First-principles data

cubic VRuSi (space group F-43m, #216) by GGA-PBEsol => DOS near EF (about ±0.2 eV) 1.511 states/eV per atom, mean magnitude of the group velocity on the Fermi surface 2.262 10⁵ m/s
tetragonal Ir2Pd (space group I4/mmm, #139), ε_biax = +1.6% in the (001) plane by SCAN => volume per atom 14.2 Å^3/atom
rhombohedral HgAuAlO4 (space group R3m, #160) by SevenNet-l3i5 (machine-learned potential) (remark: without LO-TO splitting) => top zone-centre optical mode 645 cm⁻¹
rhombohedral HgZn4S5 (space group R3m, #160), +0.5% strain applied along the [1-100] axis by GGA-PBEsol => energy relative to the unstrained structure 0.093 meV per atom, σ (uniaxial, tension positive) 0.390 GPa